Crystal  Symmetry  Case  Theory  Result  measured
MoO2-type technetium dioxide(010)  -  film thickness 9.5 Å  revPBE  work function 5.47 eV  -
rhombohedral GeTiO₃  R3̄, no. 148  freestanding sheet, layer count 1  r2SCAN+rVV10  calculated band gap 2.00 eV  -
B1 strontium oxide(001)  -  film thickness 7.7 Å  DFT-PBEsol  electron affinity 1.18 eV  SrO (Fm-3m): electron affinity = 1 eV
D03 Fe₃Ni  -  -  DFT-PBEsol  volume 11.1 Å³ per atom  -